Computed values

Compound & Symmetry & System & Method & DOS within ~0.2 eV of EF [states/eV per atom] & Mean Fermi velocity ⟨vF⟩ [10⁵ m/s] & Spin polarisation near the Fermi level [%] & Maximum atom-resolved spin moment [μB] \\
\hline
CoAuRuAl intermetallic & No. 47 & at 9 GPa & PBEsol & 1.069 & 2.334 & -52.28 & 1.612 \\